DFT results

AM05 predicts that Si3Ge2Sn (Imm2) has a ΔHf of 0.1 eV per atom.